DFT results

| Formula | Case | Method | Remark | Result |
|---|---|---|---|---|
| amorphous Al2O3 surface with an OH density of 7.2 nm⁻² | reaction MoCl5 → MoCl4* + Cl* at a full inhibitor layer of acetic acid (bound by AcOH + OH* → C2H3O2* + H2O; 5.4 per nm²), less one molecule per cell,, 1.11 nm² cell, gas at 10 Pa | transition-state theory on rev-vdW-DF2//r2SCAN+rVV10 | not checked against measurements; a structure isn't fully relaxed; from a constrained structure, not a true saddle; one patch of a glass that a learned potential made; the product can fall back, so it assumes a further step that takes 1 s; the reference layer relaxed to a lower form; the slab has a lower form; with estimated vibrations | log10 of net reaction events per site per second at 250 °C, disregarding competing reactions -29.0; log10 of net reaction events per site per second at 400 °C, disregarding competing reactions -25.6; log10 of net reaction events per site per second at 550 °C, disregarding competing reactions -23.5 |
| hydroxylated monoclinic ZrO2(-111), with 4.5 bridging OH per nm² | reaction butanal → C4H8O* (in which its C bonds to the surface's O), 1.33 nm² cell, gas at 10 Pa | transition-state theory on r2SCAN+rVV10 | this method missed its lab check on sticking probabilities; a higher saddle may lie on the way; includes a rearrangement of the surface; no saddle was found; the product can fall back, so it assumes a further step that takes 1 s | log10 of net reaction events per site per second at 150 °C, disregarding competing reactions 1.0; log10 of net reaction events per site per second at 250 °C, disregarding competing reactions -2.0; log10 of net reaction events per site per second at 350 °C, disregarding competing reactions -4.1; log10 of net reaction events per site per second at 450 °C, disregarding competing reactions -5.5 |
| bare TiN(100) | reaction MoO2Cl2 → MoO2Cl* + Cl* at a full inhibitor layer of HCOOH (bound by HCOOH → CHO2* + ½ H2; 5.6 per nm²), less one molecule per cell,, 1.78 nm² cell, gas at 10 Pa | transition-state theory on optB88-vdW//r2SCAN+rVV10 | not checked against measurements; from a constrained structure, not a true saddle; the product can fall back, so it assumes a further step that takes 1 s; with estimated vibrations | log10 of net reaction events per site per second at 250 °C, disregarding competing reactions 0.9; log10 of net reaction events per site per second at 400 °C, disregarding competing reactions -0.2; log10 of net reaction events per site per second at 550 °C, disregarding competing reactions -2.7 |
| bare W(110) | reaction [CH3S]* + HfCp(NMe2)3 → NMe2* + [CH3S]Hf(C5H5)(NMe2)2 (HfCp(NMe2)3 = (cyclopentadienyl)tris(dimethylamido)hafnium) at a full inhibitor layer of methanethiol (bound by MeSH → CH3S* + ½ H2; 8.1 per nm²), 1.48 nm² cell, gas at 10 Pa | transition-state theory on rev-vdW-DF2//r2SCAN+rVV10 | not checked against measurements; from a constrained structure, not a true saddle; the final products' energy is unknown; with estimated vibrations | log10 of net reaction events per site per second at 150 °C, disregarding competing reactions -67.5; log10 of net reaction events per site per second at 250 °C, disregarding competing reactions -56.0; log10 of net reaction events per site per second at 350 °C, disregarding competing reactions -48.1 |
| pristine Ru(0001) | reaction Hf(OtBu)4 → C16H35HfO4* + H* (by C-H scission; Hf(OtBu)4 = tetrakis(tert-butoxo)hafnium) at a full inhibitor layer of acetic acid (bound by AcOH → C2H3O2* + ½ H2; 7.6 per nm²), less one molecule per cell,, 1.57 nm² cell, gas at 10 Pa | transition-state theory on optB88-vdW//r2SCAN+rVV10 | not checked against measurements; assumes that the H is carried off; with estimated vibrations | log10 of net reaction events per site per second at 150 °C, disregarding competing reactions -18.3; log10 of net reaction events per site per second at 250 °C, disregarding competing reactions -16.0; log10 of net reaction events per site per second at 350 °C, disregarding competing reactions -14.3 |
| amorphous HfO2 surface with an OH density of 6.7 nm⁻² | reaction O-H* + MoCl5 → O-MoCl4* + HCl at a full inhibitor layer of bis(dimethylamino)dimethylsilane (bound by SiMe2(NMe2)2 + H* → SiC4H12N* + C2H7N; 1.7 per nm²), 1.19 nm² cell, gas at 10 Pa | transition-state theory on optB88-vdW//r2SCAN+rVV10 | not checked against measurements; from a constrained structure, not a true saddle; includes a rearrangement of the surface; one patch of a glass that a learned potential made; with estimated vibrations | log10 of net reaction events per site per second at 250 °C, disregarding competing reactions 2.7; log10 of net reaction events per site per second at 400 °C, disregarding competing reactions 1.7; log10 of net reaction events per site per second at 550 °C, disregarding competing reactions 1.0 |
| amorphous Si3N4 with surface densities of 4.3 NH2 and 4.3 NH per nm² | reaction N-H* + SiH3Me → N-SiH2Me* + H2 (SiH3Me = methylsilane), 1.16 nm² cell, gas at 10 Pa | transition-state theory on r2SCAN+rVV10 | this method missed its lab check on sticking probabilities; its edge-sharing tetrahedra may be unusually reactive; one patch of a glass that a learned potential made; the slab has a lower form | log10 of net reaction events per site per second at 150 °C, disregarding competing reactions -12.5; log10 of net reaction events per site per second at 250 °C, disregarding competing reactions -10.3; log10 of net reaction events per site per second at 350 °C, disregarding competing reactions -8.8; log10 of net reaction events per site per second at 450 °C, disregarding competing reactions -7.6 |
| amorphous SiO2 surface with an OH density of 4.1 nm⁻² | reaction C5H13O3Si* + H* → C5H14O3Si at a full inhibitor layer of trimethoxy(propyl)silane (bound by Si(nPr)(OMe)3 + H* → SiC5H13O2* + CH4O; 2.8 per nm²), 1.45 nm² cell | transition-state theory on HSE06-D3(BJ)//r2SCAN+rVV10 | r2SCAN+rVV10 missed its lab check on layers' densities and losses; a higher saddle may lie on the way; one patch of a glass that a learned potential made; the loss may only thin the layer; the slab has a lower form; with estimated vibrations | log10 of net reaction events per site per second at 150 °C, disregarding competing reactions -30.1; log10 of net reaction events per site per second at 250 °C, disregarding competing reactions -22.0; log10 of net reaction events per site per second at 350 °C, disregarding competing reactions -16.4; log10 of net reaction events per site per second at 450 °C, disregarding competing reactions -12.4 |
| pristine Mo(110) | reaction InMe3 → InMe2* + Me* (InMe3 = trimethylindium) at a full inhibitor layer of aniline (bound by aniline → C6H6N* + ½ H2; 2.6 per nm²), less one molecule per cell,, 1.54 nm² cell, gas at 10 Pa | transition-state theory on r2SCAN+rVV10 | not checked against measurements; an upper limit; other bonds change too; with estimated vibrations | log10 of net reaction events per site per second at 150 °C, disregarding competing reactions 4.3; log10 of net reaction events per site per second at 250 °C, disregarding competing reactions 4.3; log10 of net reaction events per site per second at 350 °C, disregarding competing reactions 4.2 |
| clean (001) surface of C54-TiSi2 | reaction Hf(NMe2)4 → Hf(NMe2)3* + NMe2* (Hf(NMe2)4 = tetrakis(dimethylamido)hafnium) at a full inhibitor layer of (dimethylamino)trimethylsilane (bound by SiMe3(NMe2) → SiC3H9* + C2H6N*; 1.3 per nm²), less one molecule per cell,, 1.57 nm² cell, gas at 10 Pa | transition-state theory on rev-vdW-DF2//r2SCAN+rVV10 | not checked against measurements; the product can fall back, so it assumes a further step that takes 1 s; the slab has a lower form; with estimated vibrations | log10 of net reaction events per site per second at 150 °C, disregarding competing reactions 2.9; log10 of net reaction events per site per second at 250 °C, disregarding competing reactions 2.6; log10 of net reaction events per site per second at 350 °C, disregarding competing reactions 2.4 |
| pristine Cu(111) | reaction HfI4 → HfI3* + I* at a full inhibitor layer of 3-hexyne (bound by hexyne → C6H9* + ½ H2; 2.7 per nm²), less one molecule per cell,, 1.48 nm² cell, gas at 10 Pa | transition-state theory on r2SCAN+rVV10 | not checked against measurements; the inhibitors move aside, over an unknown barrier; with estimated vibrations | log10 of net reaction events per site per second at 150 °C, disregarding competing reactions 3.9; log10 of net reaction events per site per second at 250 °C, disregarding competing reactions 3.7; log10 of net reaction events per site per second at 350 °C, disregarding competing reactions 3.4 |
| Si(100)-(2×1) with H-Si-Si-H surface dimers (one H per dimer atom) | reaction Si-H* + Si2Cl6 → Si-Si(SiCl3)Cl2* + HCl, 1.18 nm² cell, gas at 10 Pa | transition-state theory on HSE06-D3(BJ)//r2SCAN+rVV10 | r2SCAN+rVV10 missed its lab check on sticking probabilities; with estimated vibrations | log10 of net reaction events per site per second at 150 °C, disregarding competing reactions -14.9; log10 of net reaction events per site per second at 250 °C, disregarding competing reactions -12.2; log10 of net reaction events per site per second at 350 °C, disregarding competing reactions -10.3; log10 of net reaction events per site per second at 450 °C, disregarding competing reactions -8.9 |